Computed values

Calculations on SnGaAu₂ (No. 59) with r2SCAN yield an Au 5d orbital occupancy per atom of 9.6, a centroid of the occupied Au 5d PDOS (E_F = 0) of -5.24 eV, a Ga 4s orbital occupancy per atom of 1.4, a centroid of the occupied Ga 4s PDOS (E_F = 0) of -6.34 eV, a Ga 4p orbital occupancy per atom of 2.1 and a centroid of the occupied Ga 4p PDOS (E_F = 0) of -3.71 eV. With r2SCAN, we obtain for Al₂MgSrGe₂ (No. 164) a real relative permittivity (n² − k²) at 633 nm of 0.93 and an Im(ε) at 633 nm of 23. Calculations on τ-manganese aluminum with r2SCAN yield a V_zz(Mn) of 5.14 ×10²¹ V/m², an EFG asymmetry (Mn) of 0.00, a magnitude of e²qQ/h at the Mn site of 41.0 MHz, a position of the highest-frequency peak in the manganese NQR spectrum of 12.3 MHz, a V_zz(Al) of -0.79 ×10²¹ V/m² and an EFG asymmetry (Al) of 0.00. Calculations on InRhNiTi (No. 119) with r2SCAN yield a ⟨q_Bader⟩(Ti) of 1.42 e, a ⟨q_Bader⟩(Ni) of -0.51 e, a ⟨q_Bader⟩(Rh) of -1.15 e and a ⟨q_Bader⟩(In) of 0.24 e. With r2SCAN, we obtain for NpCe₂N₄ (No. 55) a D(E_F) of 0.47 per eV per atom. Calculations on hexagonal gadolinium indate with HSE06 yield a calculated energy gap of 3.44 eV. Calculations on Rh₅Mo (No. 65) with r2SCAN yield a CIE 1976 lightness of 89, a CIE a* of 0.00, a CIELAB yellow-blue coordinate b* of 2 and a chroma (C*_ab) of 2. Calculations on Zn₂Hf₄CN (No. 164) with r2SCAN yield a K_0 of 143 GPa. With r2SCAN+rVV10, we obtain for K₈OI₃Cl₃ (No. 166) a K 3p orbital occupancy per atom of 6.0, a band center ε_3p − E_VBM of occupied K states of -13.73 eV, an O 2p orbital occupancy per atom of 5.4, a band center ε_2p − E_VBM of occupied O states of -0.05 eV, an I 5p orbital occupancy per atom of 5.7 and a band center ε_5p − E_VBM of occupied I states of -2.35 eV. Calculations on Mn₂Sr₃O₅Cl₂ (No. 139) with r2SCAN+U yield a Mn 3d orbital occupancy per atom of 5.0, a centroid of the occupied Mn 3d PDOS (E_F = 0) of -4.39 eV, an O 2p orbital occupancy per atom of 5.2, a centroid of the occupied O 2p PDOS (E_F = 0) of -3.79 eV, a Cl 3p orbital occupancy per atom of 5.7 and a centroid of the occupied Cl 3p PDOS (E_F = 0) of -4.68 eV. Calculations on MoSeI (F-43m) with r2SCAN yield a V_zz(I) of -27.8 ×10²¹ V/m², an EFG asymmetry (I) of 0.00, a magnitude of e²qQ/h at the I site of 463 MHz and a position of the highest-frequency peak in the iodine NQR spectrum of 139 MHz. Calculations on ScYB₄ (No. 191) with r2SCAN yield a CIE 1976 lightness of 66, a CIE a* of 4, a CIELAB yellow-blue coordinate b* of -2 and a chroma (C*_ab) of 4. With r2SCAN, we obtain for AlTi₆P₂ (No. 189) a ρ × λ (worst axis) of 43.3 ×10⁻¹⁶ Ω m². Calculations on PuAgCl₆ (No. 148) with r2SCAN+U yield a volume per atom of 27.5 Å^3/atom. Calculations on Al₇Cu₁₆Zr₆ (No. 225) with r2SCAN yield a ΔH_f of -0.39 eV atom⁻¹. With r2SCAN, we obtain for Co₅Mn₂Ti (No. 139) a reflectivity (450 nm) of 56 %, a reflectivity (550 nm) of 52 %, a reflectivity (633 nm) of 55 % and a reflectivity (650 nm) of 57 %. Calculations on Cu₂SrLi₂Sb₂ (No. 166) with r2SCAN yield a density of states at the Fermi level with spin-orbit coupling of 0.11 per eV per atom. With r2SCAN, we obtain for AlZnSr₂ (No. 38) a nearest-neighbour bond length d(Zn–Al) of 2.54 Å, a nearest-neighbour bond length d(Sr–Zn) of 3.30 Å and a nearest-neighbour bond length d(Sr–Al) of 3.31 Å. Calculations on BiIrMg₃ (No. 51) with r2SCAN yield a reflectivity (450 nm) of 47 %, a reflectivity (550 nm) of 50 %, a reflectivity (633 nm) of 49 % and a reflectivity (650 nm) of 49 %. Calculations on Al₄PdY₅ (No. 123) with r2SCAN yield an interband contribution to ε_2 at 0.5 eV of 27, an interband contribution to ε_2 at 0.75 eV of 25, an interband contribution to ε_2 at 1 eV of 35, an interband contribution to ε_2 at 1.25 eV of 29, an interband contribution to ε_2 at 1.5 eV of 32 and an interband contribution to ε_2 at 2 eV of 26. With HSE06, we obtain for Au₃Pd₆Sb (No. 11) a calculated energy gap of 0.00 eV. With r2SCAN+rVV10, we obtain for La₂CaI₆ (No. 12) a magnetic moment of 0.00 μ_B/atom. With r2SCAN, we obtain for CaZn6Si2 (P4/mmm) a V_zz(Ca) of 1.09 ×10²¹ V/m², an EFG asymmetry (Ca) of 0.00, a magnitude of e²qQ/h at the Ca site of 1.08 MHz, a position of the highest-frequency peak in the calcium NQR spectrum of 0.231 MHz, a V_zz(Si) of 2.58 ×10²¹ V/m² and an EFG asymmetry (Si) of 0.00. With r2SCAN+rVV10, we obtain for C₉H₁₃Cl₂CoNS₂ (No. 2) a Bader volume averaged over N sites of 12.4 Å3, a Bader volume averaged over H sites of 6.3 Å3, a Bader volume averaged over Co sites of 10.4 Å3, a Bader volume averaged over C sites of 9.9 Å3, a Bader volume averaged over S sites of 22.3 Å3 and a Bader volume averaged over Cl sites of 30.0 Å3.